First-principles data

- polar orthorhombic (Pca21) ZrO$_2$ with Ce on 18.8% of the cation sites, stress-free, one quasi-random Zr26Ce6O64 cell, uniform polarization reversal with the polar and spacer layers swapping roles: r²SCAN+rVV10 (remark: not checked against measurements) energy barrier to polarisation reversal, ΔE$_b$ 13.7 meV per formula unit, energy of the switched state referenced to the as-built state, dopants staying on the same sites 1.9 meV per formula unit, c-axis spontaneous polarization, half the polarization change on switching 43.5 μC/cm²
- zinc blende boron monoarsenide, Se substitutional on As (Se$_\text{As}$), charge +1, no free-carrier scattering: PBEsol (partly with r²SCAN force constants) + T-matrix and Boltzmann transport (remark: the same calculation in r2SCAN missed its lab check on dopants that give free carriers) defect concentration for a 10% reduction in lattice thermal conductivity at 300 K 1.4e+19 per cm³, defect concentration for a 50% reduction in lattice thermal conductivity at 300 K 1.7e+20 per cm³
- GaF$_3$(01-12) at its fivefold site, reaction Ga* + PMe3(g) → Ga(PMe3)* at a top Ga atom (originally bonded to 5 F), 2.01 nm² cell: r²SCAN+rVV10 (remark: not checked against measurements) energy change on ligand uptake -2.66 eV
- *SiHF → *SiH + *F on the Ni/Si-terminated NiSi(111) facet: harmonic transition-state theory on optB88-vdW//rev-vdW-DF2 (remark: the same calculation in rev-vdW-DF2 missed its lab check on barriers; the surface itself rearranges) log₁₀ of the forward rate constant k$_f$ (s⁻¹) at 200 °C 7.7, log₁₀ of the forward rate constant k$_f$ (s⁻¹) at 300 °C 8.5, log₁₀ of the forward rate constant k$_f$ (s⁻¹) at 400 °C 9.0, log10 of the reverse reaction rate per site in s⁻¹ at unit coverages and 300 °C 1.8
- bare W(110) vs. amorphous Si$_3$N$_4$, NH$_2$ and NH densities 4.3 and 4.3 nm⁻², initial uptake of Mo(CO)6 after the inhibitor pyrrole (100 Pa; a layer with a one-molecule gap in each cell wherever it stays), precursor at 10 Pa: transition-state theory on r²SCAN+rVV10 (no better than guessing on published processes) (remark: this method missed its lab check on sticking probabilities; first steps on ideal surfaces, not a film's selectivity; one patch of a glass that a learned potential made; the limits are for a further step that takes 1 s or no time; the slab has a lower form; this approach missed its lab check on selectivity; uptake on Si3N4 is rough; uptake on W(110) is rough) lower limit of log10 of the uptake-rate ratio W(110)/Si$_3$N$_4$ at 250 °C 8.5, lower limit of log10 of the uptake-rate ratio W(110)/Si$_3$N$_4$ at 350 °C 4.7, maximum log10 ratio of uptake rates, W(110) over Si$_3$N$_4$, at 250 °C (upper bound) 9.5, maximum log10 ratio of uptake rates, W(110) over Si$_3$N$_4$, at 350 °C (upper bound) 7.7
- aqueous half-reaction [MoOF(OH)4]²⁻ + H⁺ + e⁻ ⇌ [MoF(OH)5]²⁻: ωB97M-V/SMD//B3LYP-D4 with 12 explicit outer waters (remark: the method's mean absolute error on like measurements is 0.19 V) standard reduction potential vs. SHE -0.27 V
- two-atom system of uncharged H and Ni in free space, lowest electronic state found, relative to the separate atoms: scalar-relativistic PBE0 (remark: not checked against measurements) V(r = 0.6 Å) 30.04 eV, V(r = 0.7 Å) 16.01 eV, V(r = 0.8 Å) 8.087 eV, V(r = 0.9 Å) 3.381 eV, V(r = 1 Å) 0.546 eV, V(r = 1.1 Å) -1.140 eV
- two-atom system of uncharged H and Sb in free space, lowest electronic state found, classical scattering by the repulsive part of the potential, by centre-of-mass energy: scalar-relativistic ωB97M-V (remark: not checked against measurements) σ$_{MT}$(E = 100 eV) 1.18 Å², σ$_{MT}$(E = 300 eV) 0.550 Å², σ$_{MT}$(E = 1000 eV) 0.204 Å², σ$_{MT}$(E = 3000 eV) 0.0654 Å²